Task: estimate the DD-PBE0 on HSE06 geometries result for F on C's site next to interstitial N in 4H-SiC (space group P63mc) (4H polytype, charge +1, spin 1/2, on the hexagonal site of C, about Cs symmetry, nucleus: C with 4 Si at 1.85 to 1.89 Å, 2.64 Å from the atom with the most spin, mean of 2 alike) (remark: a lower, rearranged state exists).
Answer: carbon-13 contact hyperfine coupling 2.81 MHz, dipolar ¹³C hyperfine coupling constant T (A∥ = a_iso + 2T) 2.60 MHz and net spin within the atom's Voronoi cell 0.018 electrons